Simulation summary

Na₂CaCl₄ [Pbam]
functional: PBEsol
magnetic moment: 0.00 μB/atom